## carbon on oxygen's site in a stack of monoclinic HfO₂(001) sandwiched between Ti₃AlC(001) electrodes, N = 7.5×10¹³ cm⁻², 1.5 Å from the electrode's outermost plane at interface 1, site with 2 Hf and 1 Ti bonds
HSE06 results
remark: one site in one model; the defect moves or rebonds away from this site; run without spin
number of Bader electrons that the electrode gains from the defect: -1.21
Bader charge of the C atom: -2.33 e

## oxidation of the Si-Si bond in the silicon cluster model SiH(SiH₃)₂-SiH₃ by Cl₂ in aqueous solution, single-step oxidation in 1 M etchant, 3 extra water molecules treated explicitly
B3LYP-D4/C-PCM results
remark: this method missed its lab check
Gibbs energy rise at 25 °C (between the two points that set ωB97M-V's barrier): 82.8 kJ/mol

## Al(CH₃)ClF* dissociation into AlClF* and CH₃* on the Al/Rh-terminated RhAl(110) surface
r²SCAN+rVV10//rev-vdW-DF2 results
remark: this method puts whole depositions too far uphill
reaction energy (each species adsorbed separately): 0.02 eV

## beryllium–magnesium neutral-atom pair in isolation, lowest-energy electronic solution found, head-on encounter, energy as ECM
scalar-relativistic LDA results
remark: not checked against measurements
distance of closest approach (at 1000 eV): 0.219 Å
distance of closest approach (at 3000 eV): 0.1169 Å